First-principles data

Within DFT-PBE, a neutral missing Mg atom (site 1 of 2) in Mg₂ZnO₃ in P1̄, triclinic (24-atom cell, from the pure elements) (remark: doubtful: it includes the strain energy of another functional's geometry) is found to have a formation energy E_f of 7.55 eV.
Within HSE06@PBE, the (11-20) surface of MgCdSe2 in P3m1 (8.6 Å film) is found to have an ionization energy of 6.67 eV.
Within PW91, the (100) surface of Rh2CoNi2Al5 in C2/m (11.7 Å film) is found to have a calculated band gap Eg of 0.00 eV.
Within DFT-r2SCAN, In2Ga2AsN3 in Pm is found to have a calculated band gap Eg of 0.00 eV.